Computed values

formula & space group & case & functional & remark & E_min of Xe ions to transfer E_d (any surviving defect) [eV] & electron beam energy threshold for any lasting displacement damage [keV] \\
\hline
AlSb & No. 216 & Sb knock-on, primary knock-on atom with 4 bonds to Al, directed along [0.17 -1 0.01], 48° from head-on with a bonded neighbor, aimed 1.8 Å wide of the Al atom 4.8 Å ahead, 144-atom system at 0 K & r²SCAN molecular dynamics & not checked against measurements; from the kinematics of one head-on collision with a free atom & 13.7 & 508 \\
AlN & P63mc & recoiling Al atom, wurtzite structure, bonded to 4 N, 192-atom cell at 0 K, kicked about 3° off [000-1], 69° from pointing at a bonded neighbour, on a line that passes 0.2 Å from the N atom 3.1 Å ahead & r²SCAN molecular dynamics & not checked against measurements; from the kinematics of one head-on collision with a free atom & 180 & 731 \\